CdLiCs2F6 (Fm-3m) was studied in WC, where its D(E) averaged from about 0.4 eV below to about 0.4 eV above EF equals 0.994 states/eV per atom. Within r²SCAN, neutral As on the S site (site 2 of 2) in Sc4SiAsS2 (P2/m) (cell size N_atoms = 32) is found to have a D(E) averaged from about 0.4 eV below to about 0.4 eV above EF of 0.234 states/eV per atom.